Simulation summary

Ca2Pt2Pd2P3 (space group I-4m2), neutral antisite Pd on the P sublattice (PdP) (4-fold site), 36-atom cell, μ_i = μ_i(pure element) | PET-MAD-S 1.6 (machine-learned potential) | formation energy: 2.70 eV
TiMn2Sb (space group Fm-3m), neutral Sb vacancy, 32-atom cell, from the pure elements | BEEF-vdW (remark: doubtful: it includes the strain energy of another functional's geometry) | formation energy: 2.15 eV
Sc3SnO (space group Pm-3m), neutral missing Sc atom (VSc), 35-atom cell, μ_i = μ_i(pure element) | LDA (remark: doubtful: it includes the strain energy of another functional's geometry) | formation energy: 0.89 eV
Hf4SnSe10 (space group C2/m), neutral interstitial Sn (Sn(i)), 30-atom cell, μ_i = μ_i(pure element) | PET-OMat-S+D3(BJ) (machine-learned potential) | formation energy: 0.14 eV
LaZrTaN3 (space group P2_1/m), neutral missing La atom (VLa), 24-atom cell, μ_i = μ_i(pure element) | WC (remark: doubtful: it includes the strain energy of another functional's geometry) | formation energy: 4.33 eV
Hf2TiVO8 (space group Pmmm), neutral V-on-Hf antisite (site 2 of 2), 36-atom cell, from the pure elements | r²SCAN+D3(BJ)-ATM | formation energy: 3.75 eV
Cs2NbBr2I4 (space group I4/mmm), neutral missing Nb atom (VNb), 36-atom cell, μ_i = μ_i(pure element) | LDA (remark: doubtful: it includes the strain energy of another functional's geometry) | formation energy: 3.82 eV
Ag3TaSSe3 (space group R3m), neutral S vacancy, 32-atom cell, from the pure elements | PET-MAD-S 1.6 (machine-learned potential) | formation energy: 2.93 eV
LaY3O6 (space group R3), neutral La vacancy, 70-atom cell, from the pure elements | HSE06 | formation energy: 12.95 eV
Ta4Nb4CN3 (space group P3m1), neutral missing N atom (VN) (site 2 of 3), 48-atom cell, μ_i = μ_i(pure element) | PBEsol | formation energy: 3.49 eV
Sc6Pd5In (space group C2/m), neutral missing Sc atom (VSc) (next to 1 In, 7 Pd and 6 Sc), 24-atom cell, μ_i = μ_i(pure element) | PBEsol | formation energy: 1.69 eV
ScPd2Ni (space group P4/mmm), neutral missing Ni atom (VNi), 32-atom cell, μ_i = μ_i(pure element) | PBEsol | formation energy: 1.26 eV
YSc4CuS8 (space group R3m), neutral Sc vacancy (6-fold site), 28-atom cell, from the pure elements | PBEsol | formation energy: 7.77 eV
MgH6Cu3O6Cl2 (space group P-3m1), neutral Mg-on-Cu antisite, 36-atom cell, from the pure elements | PBEsol | formation energy: -4.44 eV
Mg2CoZn3 (space group R-3m), neutral antisite Mg on the Zn sublattice (MgZn), 24-atom cell, μ_i = μ_i(pure element) | PET-OMat-S (machine-learned potential) | formation energy: 0.63 eV
Y6ScAlN8 (space group P2/m), neutral interstitial Sc (Sc(i)), 32-atom cell, μ_i = μ_i(pure element) | vdW-DF2 (remark: doubtful: it includes the strain energy of another functional's geometry) | formation energy: 2.44 eV
TaVN (space group P3m1), neutral missing vanadium atom (Va(V)), 27-atom cell, μ_i = μ_i(pure element) | PET-OMat-S (machine-learned potential) | formation energy: 2.22 eV
ordered In0.875Ga0.125Se (space group P3m1), neutral interstitial Ga (Ga(i)), 48-atom cell, μ_i = μ_i(pure element) | LDA (remark: doubtful: it includes the strain energy of another functional's geometry) | formation energy: 0.91 eV
Zn3GaO4 (space group I-42m), neutral antisite Ga on the Zn sublattice (GaZn) (site 1 of 2), 32-atom cell, μ_i = μ_i(pure element) | r²SCAN+D4 | formation energy: 0.97 eV
Sn2Si5CGe6 (space group P1), neutral antisite C on the Ge sublattice (CGe) (site 5 of 6), 28-atom cell, μ_i = μ_i(pure element) | MACE-MPA-0 (machine-learned potential) | formation energy: 1.66 eV
Ni6In2BiSb (space group P-6m2), neutral missing Ni atom (VNi) (next to 2 In, 6 Ni and 3 Sb), 30-atom cell, μ_i = μ_i(pure element) | PBEsol | formation energy: -0.06 eV
beta-technetium trichloride, neutral antisite Cl on the Tc sublattice (ClTc), 32-atom supercell, Cl-rich conditions | HSE06 (remark: doubtful: it includes the strain energy of another functional's geometry) | formation energy: 2.33 eV
Co5Ni2Ge4 (space group P3m1), neutral missing Ni atom (VNi) (14-fold site), 33-atom cell, μ_i = μ_i(pure element) | SevenNet-l3i5 (machine-learned potential) | formation energy: 1.15 eV
MnIr3 (space group Pm-3m), neutral antisite Mn on the Ir sublattice (MnIr), 32-atom supercell, Ir-rich conditions | PET-OMat-S (machine-learned potential) | formation energy: 0.82 eV